rhombohedral PuHIBr (R3m, No. 160) was studied in r2SCAN+rVV10, where its mean Bader charge (Pu) equals 1.77 e, its mean Bader charge (H) equals -0.58 e, its mean Bader charge (I) equals -0.55 e and its mean Bader charge (Br) equals -0.64 e.